First-principles data

The reaction GeH3Cl(g) → GeH3* + Cl* (dissociative adsorption; GeH3 goes to the Ge rest atom and Cl to the Ge adatom) at an adatom and the nearest rest atom (bare Ge and bare Ge) on clean Ge(111)-2×2 with adatoms (1.66 nm² cell) was studied in transition-state theory on r2SCAN+rVV10 (remark: this method missed its lab check on barriers), where its log10 of the reaction rate per free site in s⁻¹ from the gas at 1 Torr and 300 °C equals 2.6, its log10 of the reaction rate per free site in s⁻¹ from the gas at 1 Torr and 400 °C equals 2.5, its log10 of the reaction rate per free site in s⁻¹ from the gas at 1 Torr and 500 °C equals 2.4, its common logarithm of the rate constant in s⁻¹ for the adsorbed reactant to cross the barrier at 300 °C equals 9.7, its common logarithm of the rate constant in s⁻¹ for the adsorbed reactant to cross the barrier at 400 °C equals 10.0 and its common logarithm of the rate constant in s⁻¹ for the adsorbed reactant to cross the barrier at 500 °C equals 10.2.
Within r2SCAN on HSE06 geometries, the nitrogen–gallium complex (N_{O}–Ga_{Zr}) in monoclinic ZrO2 (charge +3, spin 1/2, on the O site with 3 Zr at a mean 2.09 Å, about C1 symmetry, nucleus: O with 1 N at 1.29 Å and 2 Zr at 2.18 to 2.43 Å, 1.29 Å from the atom with the most spin) (remark: in a test radical the isotropic part was over 25% off the all-electron value) is found to have an isotropic ¹⁷O hyperfine constant A_iso of -34.2 MHz and a ¹⁷O dipolar hyperfine coupling T (A∥ = a_iso + 2T) of -42.2 MHz.
Within PBEsol at r2SCAN's lattice, the oxygen–fluorine complex (O_{i}–F_{i}) in zinc-blende Si0.5Ge0.5 (an ordered alloy, charge +1, Cs symmetry, local vibrational mode: the highest of 5, mainly a stretch of Si-O) is found to have a harmonic frequency calculated in the 64-atom host supercell with one k-point of 918 1/cm.
Within GGA-PBEsol, the band of the Mo-O stretch of O bonded to Mo (one mode per cell) at the reacting site after the step MoO2Cl2 → MoO2Cl* + Cl* on bare GaN(10-10) (1.0 nm² cell) (remark: not checked against measurements; the product may have lower forms; rough, from few k-points) is found to have an infrared band strength per cell, summed over the two in-plane axes of 27 km/mol.
Within HSE, selenium replacing oxygen (Se_{O}) in trigonal YOF (with the pure elements as reservoirs) (remark: not checked against measurements) is found to have a formation energy E_f of the defect with charge -2 for a Fermi level at the top of the valence band of 17.95 eV, a formation energy E_f of the defect with charge -3 for a Fermi level at the top of the valence band of 24.39 eV and a formation energy E_f of the defect with charge -4 for a Fermi level at the top of the valence band of 30.96 eV.
S on O's site next to interstitial F in alpha-quartz SiO2 (P3221) (charge 0, spin 1/2, about C1 symmetry) was studied in HSE, where its sum of F atomic spin populations equals 0.00 electrons, its sum of O atomic spin populations equals 0.16 electrons, its sum of S atomic spin populations equals 0.83 electrons and its sum of Si atomic spin populations equals 0.01 electrons.
Within r²SCAN, vanadium replacing boron in cubic BN (#216) is found to have a local magnetic moment on the V atom in charge state -1, within its PAW sphere of 2.26 μ_B.
An added Sb atom (bonded to 1 O at 2.01 Å and 2 Si at 2.54 to 2.56 Å; 0.3 Å into the Si from the Si/SiO2 interface at the channel's upper face) at a Si dangling bond (backed by two Si and one O) with Sb in place of the Si (charge 0; 0.3 Å into the Si from the Si/SiO2 interface at the channel's upper face) in a stack of (001) silicon with HfO2 over an interlayer of SiO2 was studied in HSE (remark: one small model of the interface), where its IAO atomic charge of antimony in the electronic ground state equals 0.61 e.
Interstitial Be at the perfect screw dislocation in Si (Fd-3m) (Burgers vector 1/2⟨110⟩, line along ⟨110⟩, core structure: glide set, reconstructed with a double period, one defect per 15.4 Å of line) was studied in HSE06 on r2SCAN geometries (remark: the same calculation in r2SCAN missed its lab check; the clean core has a lower form, which was corrected for), where its dislocation binding energy for a Fermi level 0.22 eV above the valence band maximum, positive if attractive equals 0.63 eV and its dislocation binding energy for a Fermi level 0.95 eV above the valence band maximum, positive if attractive equals 1.30 eV.
a Mn monomer on Ru(10-10) was studied in transition-state theory on r2SCAN+rVV10 with PBEsol's prefactor (remark: this method missed its lab check on barriers; the slab's magnetism may be an artefact; only a scale, as the barrier is under 3 kT), where its k_hop per path along the easiest direction (T = 400 °C) equals 3.2e+11 s⁻¹.
Within HSE06 on r2SCAN geometries, an O atom (bonded to 3 Ga; 3.82 Å from the defect) at an O vacancy with one H 2.4 Å away (charge -1; as H on metal; the missing O was bonded to 4 Ga; the metals nearest to the vacant site are Ga at 1.2 Å, Ga at 1.5 Å, Ga at 3.2 Å, Ga at 3.4 Å and Ga at 3.4 Å) in a-Ga2O3 (remark: such values missed their lab check; a learned potential made the glass; metals trap two of the electrons) is found to have a ¹⁷O NMR quadrupolar coupling parameter C_Q of 5.91 MHz.
Within r²SCAN, an O atom (bonded to 1 In, 1 Ga and 1 Zn at 1.79 to 2.10 Å) in amorphous phase of In-Ga-Zn-O with 5:1:3 cation stoichiometry (defect-free, quenched sample 5) (remark: such values missed their lab check; a learned potential made the glass) is found to have a ¹⁷O NMR quadrupolar coupling parameter C_Q of 4.48 MHz and an electric field gradient asymmetry parameter of 0.35.
The silicon–carbon complex (Si_{N}–C_{N}) in β-Si3N4 (#176) (charge +1, spin 1/2, on the N site with 3 Si at a mean 1.73 Å and the N site with 3 Si at a mean 1.73 Å, about C1 symmetry, nucleus: Si with 1 C at 1.88 Å and 3 Si at 2.21 to 2.32 Å, part of the defect and with the most spin) was studied in r2SCAN on HSE06 geometries (remark: this charge is never the stable one; the isotropic part lacks core polarization), where its ²⁹Si isotropic hf coupling (A_xx + A_yy + A_zz)/3 equals -15.9 MHz and its b(²⁹Si) (A∥ = a + 2b) equals -53.4 MHz.
An O atom (bonded to 1 Ga and 3 Zn; 3.21 Å from the defect) at an O vacancy (charge +2; the missing O was bonded to 1 Ga and 2 Zn; nearest metals Zn at 2.0 Å, Zn at 2.7 Å, Ga at 2.7 Å, Zn at 2.8 Å and Zn at 3.0 Å) in amorphous Ga-Zn oxide (Ga:Zn = 1:5) was studied in r²SCAN (remark: such values missed their lab check; a learned potential made the glass; includes a lasting rearrangement of the glass), where its ¹⁷O NMR quadrupolar coupling parameter C_Q equals 3.88 MHz and its electric field gradient asymmetry parameter equals 0.45.
Within r²SCAN, an O atom (bonded to 3 In; 3.65 Å from the defect) at interstitial H (charge -1; as a hydroxyl; nearest metals Zn at 2.6 Å, Ga at 2.7 Å, In at 2.7 Å, In at 2.7 Å and Zn at 3.1 Å) in amorphous phase of In-Ga-Zn-O with 2:1:1 cation stoichiometry (remark: not checked against measurements; a learned potential made the glass; it may ionize in a larger cell; metals trap two of the electrons, and in HSE06 such forms are almost never as stable as charge +1; without the cell's charged background, about 0.2 eV higher per unit of positive charge; with the core hole its sign may differ) is found to have an initial-state chemical shift of the O 1s binding energy from its mean in the defect-free film of -0.11 eV and an initial-state O 1s core-level binding energy shift relative to the same atom in the defect-free structure of -0.02 eV.
Within TASK on r2SCAN+rVV10 geometries, substitutionally doped 2H-MoSe2 (P63/mmc, I on Se, site fraction 6.25%, N_I = 2.0×10²¹ cm⁻³) (bulk layered crystal, periodic array of neutral dopants, at the undoped r2SCAN+rVV10 lattice, no spin-orbit coupling) (remark: the same calculation in HSE06 missed its lab check; the sampled k-points may miss some valleys) is found to have an optical mass of the pristine host at the same free-electron density with compensating jellium of 0.848 m0 and an unscreened ħω_p (undoped host, same electron count, jellium background) of 1.81 eV.